Within HSE06+D3(BJ), O1-NiO2 is found to have a calculated widest gap near the Fermi level of 2.425 eV and a calculated gap between filled and empty levels of 2.425 eV.
Within DFT-HSE06, TiV2Mo (110) (F-43m) (film thickness 4.3 Å) is found to have a density of states within about 0.2 eV of the Fermi level of 1.109 states/eV per atom.
Within HSE03, Hf2CSe (11-20) (R3m) (film thickness 10.1 Å) is found to have a work function of 3.81 eV.
Within SG4, Cs2CuBrCl6 (100) (I4/mmm) (film thickness 7.5 Å) is found to have an ionization potential of 6.56 eV.
MnFe3 (P4/mmm) was studied in MACE-MPA-0 (machine-learned potential), where its volume equals 11.5 Å³ per atom.
Within DFT-r2SCAN, TaNb2Mo2W6 (Cm) is found to have a volume of 16.3 Å³ per atom.
Within DFT-HSE06, a Pb-for-Cd substitution (PbCd) (site 1 of 3) in ordered CdS0.75Se0.25 (Pmn21) (1 out of 16) is found to have a calculated widest gap near the Fermi level of 1.731 eV and a calculated gap between filled and empty levels of 1.731 eV.
Ta8Au (C2/m) was studied in DFT-PBEsol, where its volume equals 17.5 Å³ per atom.